Calculated properties

monoclinic thorium tellurite (space group #14); r²SCAN; ΔHf: -2.13 eV atom⁻¹